Simulation summary

Task: estimate the r2SCAN with HSE06 band edges result for Bi on La's site in cubic La2O3 [Ia-3] (on the 8a site with 6 O neighbours at a mean 2.45 Å).
Answer: highest thermodynamically stable charge state 2 e and lowest thermodynamically stable charge state -2 e

Task: estimate the DD-RSH-CAM result for a Mg interstitial (Mg_i) in alpha-quartz silica (remark: a lower state may be missing; a further charge may be stable; this method missed its lab check).
Answer: highest thermodynamically stable charge state 2 e and lowest thermodynamically stable charge state 0.00 e

Q: What does r2SCAN with HSE06 band edges give for a Pd dopant on a Si site (Pd_Si) in alpha-silicon nitride (6c Wyckoff site, 4 N neighbors, mean distance 1.74 Å) (remark: a charge may not be stable; the carriers may be the host's own)?
A: The highest thermodynamically stable charge state is 2 e.

Task: estimate the r2SCAN+rVV10 with HSE06 band edges result for a La dopant on a Ge site (La_Ge) in Ge4Se3S [P-1, no. 2] (ordered alloy, 2i site coordinated by 1 S and 2 Se, mean distance 2.53 Å) (remark: a further charge may be stable; this method missed its lab check).
Answer: highest thermodynamically stable charge state 1 e and lowest thermodynamically stable charge state 0.00 e

Q: What does r2SCAN+rVV10 with HSE06 band edges give for interstitial Cu in 3R-MoS2 [R3m] (remark: a lower state may be missing)?
A: The highest thermodynamically stable charge state is 1 e and the lowest thermodynamically stable charge state is 0.00 e.

Task: estimate the r2SCAN+rVV10 with HSE06 band edges result for a F dopant on a Te site (F_Te) in rhombohedral bismuth telluride [R-3m, no. 166] (at the 3a Wyckoff position with 6 Bi nearest neighbours, average distance 3.27 Å) (remark: this method missed its lab check).
Answer: highest thermodynamically stable charge state 1 e and lowest thermodynamically stable charge state -1 e

Task: estimate the r2SCAN with HSE06 band edges result for a Li dopant on a Mg site (Li_Mg) in magnesium oxide (remark: a further charge may be stable; this method missed its lab check).
Answer: highest thermodynamically stable charge state 0.00 e and lowest thermodynamically stable charge state -1 e

Task: estimate the HSE06 result for Bi vacancy (V_Bi) in an unsupported BiOCl monolayer (remark: a further charge may be stable).
Answer: q_max (stable charge states) 0.00 e and minimum stable charge state -2 e

Q: What does HSE06 give for an Ag dopant on an In site (Ag_In) in indium phosphide?
A: The highest thermodynamically stable charge state is 0.00 e and the lowest thermodynamically stable charge state is -2 e.

Task: estimate the r2SCAN+rVV10 with HSE06 band edges result for a Si interstitial (Si_i) in indium antimonide (remark: a lower state may be missing; this method missed its lab check).
Answer: highest thermodynamically stable charge state 2 e and lowest thermodynamically stable charge state 0.00 e

Task: estimate the DD-RSH-CAM result for an As dopant on a Ga site (As_Ga) in gallium phosphide.
Answer: highest thermodynamically stable charge state 2 e and lowest thermodynamically stable charge state -1 e

Task: estimate the dielectric-dependent range-separated hybrid r2SCAN result for a V-for-W substitution in 4% biaxially tensile-strained freestanding monolayer 2H-WSe2.
Answer: q_max (stable charge states) 1 e and minimum stable charge state -1 e

Q: What does r2SCAN with HSE06 band edges give for a Cr interstitial (Cr_i) in boron carbide [Cm, no. 8] (remark: a lower state may be missing; a charge may not be stable)?
A: The highest thermodynamically stable charge state is 3 e.

Q: What does DD-RSH-CAM give for a H dopant on a Se site (H_Se) in orthorhombic antimony selenide (4c Wyckoff site, 3 Sb neighbors, mean distance 2.87 Å) (remark: this method missed its lab check)?
A: The highest thermodynamically stable charge state is 1 e and the lowest thermodynamically stable charge state is -1 e.

Task: estimate the HSE06 result for Ga on Cd's site in wurtzite CdSe [P63mc] (remark: this method missed its lab check).
Answer: highest thermodynamically stable charge state 1 e and lowest thermodynamically stable charge state 0.00 e

Task: estimate the HSE06 result for a H interstitial (H_i) in zirconium silicate [I4_1/amd, no. 141] (remark: a lower state may be missing).
Answer: highest thermodynamically stable charge state 1 e and lowest thermodynamically stable charge state -1 e

Task: estimate the DD-RSH-CAM result for Er on the In site in indium gallium zinc oxide [No. 160] (remark: the carriers may be the host's own; a charge may not be stable).
Answer: highest thermodynamically stable charge state 2 e

Task: estimate the HSE06 result for an As interstitial (As_i) in rhombohedral barium titanate [R3m, no. 160] (remark: a lower state may be missing; this method missed its lab check).
Answer: highest thermodynamically stable charge state 5 e and lowest thermodynamically stable charge state -1 e

Task: estimate the DD-RSH-CAM result for La on Ga's site in wurtzite GaN [P63mc].
Answer: highest thermodynamically stable charge state 1 e and lowest thermodynamically stable charge state 0.00 e

Q: What does r2SCAN+rVV10 with HSE06 band edges give for a C interstitial (C_i) in GeAsSe [Pnna, no. 52] (remark: a lower state may be missing; a further charge may be stable)?
A: The highest thermodynamically stable charge state is 1 e and the lowest thermodynamically stable charge state is -2 e.

Q: What does HSE06 give for interstitial Mo in YAG (Y3Al5O12) [Ia-3d] (remark: a lower state may be missing; a further charge may be stable; the carriers may be the host's own; a charge may not be stable; this method missed its lab check)?
A: The highest thermodynamically stable charge state is 6 e.

Q: What does r2SCAN with HSE06 band edges give for a W interstitial (W_i) in zinc selenide (remark: a lower state may be missing; a further charge may be stable)?
A: The highest thermodynamically stable charge state is 3 e and the lowest thermodynamically stable charge state is 0.00 e.

Q: What does HSE06 give for a Co dopant on an Al site (Co_Al) in Al3YN4 [Cm, no. 8] (ordered compound, not a random alloy, Wyckoff site 2a, 4 × N at d_avg = 1.96 Å) (remark: a charge may not be stable; a further charge may be stable; this method missed its lab check)?
A: The highest thermodynamically stable charge state is 2 e and the lowest thermodynamically stable charge state is -3 e.

Task: estimate the HSE06 result for a P dopant on a B site (P_B) in boron nitride [F-43m, no. 216] (remark: a further charge may be stable).
Answer: highest thermodynamically stable charge state 2 e and lowest thermodynamically stable charge state 0.00 e